DFT results

bare Mo(110), reaction BuSH → C4H9S* + H* (BuSH = butanethiol), 1.12 nm² cell / RPBE//r2SCAN+rVV10 (remark: r2SCAN+rVV10 missed its lab check on barriers) / E$_{a}$ from the adsorbed state: 0.15 eV / transition-state energy relative to the separated reactants: -0.59 eV
single bromine atom on a suspended single-layer 1H-WS$_{2}$ membrane with one sulfur atom missing from its upper side / HSE06-D3(BJ) on r2SCAN+rVV10 geometries (remark: r2SCAN+rVV10 missed the one such barrier measured; bonds of the sheet break open; the atom probably desorbs more easily than it passes; partly strain, at r2SCAN+rVV10's lattice constant) / barrier to pass through the sheet from where it lands (from above): 8.70 eV / barrier to pass through the sheet from where it lands (from below): 6.77 eV
gaseous CH3OCH2C(O)CH3 / ωB97M-V//ωB97X-D3(BJ) (remark: not checked against measurements) / ionization energy (adiabatic): 8.95 eV
wurtzite BeO (P63mc), B on Be's site next to interstitial H, charge -2, C1 symmetry, atom: the defect's B, with 1 H, 2 O and 2 Be as neighbours / DFT (r2SCAN) / largest principal self-force constant with all other atoms frozen: 46.1 eV/Å² / middle eigenvalue of the on-site force-constant matrix with all other atoms held fixed: 28.1 eV/Å² / self-force constant along the softest principal axis with the rest of the lattice frozen: 15.0 eV/Å²